Computed values

formula  symmetry  system  theory  remark  result  experimental value
molybdenum(IV) selenide  -  freestanding sheet, 2L, θ = 180°, Se-over-hollow registry  PBE+D2  -  electron affinity 3.92 eV  -
PtAs2  C2/c  -  GGA-PBE  doubtful: the k-points may have missed a band edge, or a crossing of bands  theoretical band gap 0.54 eV  PtAs2 (Pa-3): band gap 0.5 eV (ceramic, thermal gap, approximate, resistivity vs temperature)
TaMoS4  P-6m2, no. 187  -  rev-vdW-DF2  -  theoretical band gap 0.00 eV  -
SnSeTe  -  freestanding sheet, parallel-stacked bilayer, Te on top of Te  PBE+D3(BJ)  -  density of states within about 0.2 eV of the Fermi level 0.317 states/eV per atom; binding energy of the two layers 0.403 J/m²  -
SnPbSi4Ge6  Pmm2, no. 25  SL with (m, n) = (1, 1)  GGA-PBEsol  -  energy of formation 0.09 eV/atom  -
MoSSe  -  freestanding sheet, 2L, θ = 180°, S-over-hollow registry  PBE+D3(BJ)  -  lattice constant a 3.218 Å; mean distance to the nearest neighbour 2.446 Å; height between the outermost atoms 9.501 Å; spacing of the two layers' centres 6.259 Å  -
CuAgAl2Se4  I-4, no. 82  SL with (m, n) = (1, 1)  PET-MAD-S 1.6 (machine-learned potential)  -  energy of formation -0.74 eV/atom  -
CoPdNi2Ge2Si2  Pmm2, no. 25  SL with (m, n) = (1, 1)  LDA (VWN)  -  density of states within about 0.4 eV of the Fermi level 0.271 states/eV per atom  -
calcium diantimonide  Cmcm, no. 63  -  GGA-PBEsol  -  energy of formation -0.66 eV/atom  -
Ba2CoAgAs2  Pmm2, no. 25  -  GGA-PBEsol  -  lattice constant a 4.269 Å; lattice constant b 4.749 Å; lattice constant c 7.498 Å; density 6.460 g/cm³; mean distance to the nearest neighbour 2.716 Å; mean distance from Ba to its 12 nearest neighbours 3.437 Å  -
InGaSSe  -  freestanding sheet, 2L, parallel, top-layer Se over bottom-layer S  PBE+D3(BJ)  -  lattice constant a 3.799 Å; mean distance to the nearest neighbour 2.513 Å; height between the outermost atoms 13.77 Å; spacing of the two layers' centres 8.720 Å  -
PbSnF2I2  P4mm  -  SCAN  -  mean electron mass 0.38 m_e  -
ZrWC  P3m1  -  GGA-PBEsol  -  volume 14.1 Å³/atom  -
In2Ga2Sb3As  Cm, no. 8  SL with (m, n) = (1, 1)  MACE-MPA-0+D3(BJ) (machine-learned potential)  -  volume 30.2 Å³/atom  -
SiGeC6  P-4m2, no. 115  SL with (m, n) = (1, 1)  GGA-PBE  -  energy of formation 0.62 eV/atom  -
In2GaAs3  I-4m2, no. 119  -  LDA  -  volume 25.5 Å³/atom  -